Computed values

PBEsol on HSE06 geometries predicts that Fe on Ga's site next to Li on Ga's site in β-Ga2O3 (C2/m) (charge 0, spin 5/2, on the Ga site with 4 O at a mean 1.84 Å and the Ga site with 6 O at a mean 2.00 Å, about C1 symmetry) (remark: not a gapped ground state in this method) has a net spin on all the Fe atoms of 3.16 electrons, a net spin on all the Ga atoms of 0.04 electrons, a net spin on all the Li atoms of 0.00 electrons and a net spin on all the O atoms of 1.79 electrons.
PBEsol on HSE06 geometries predicts that iron replacing magnesium in magnesium oxide (Fm-3m, no. 225) (+2 charge state, total spin 2, point group close to D_4h) has a net spin on all the Fe atoms of 3.21 electrons, a net spin on all the Mg atoms of 0.05 electrons and a net spin on all the O atoms of 0.73 electrons.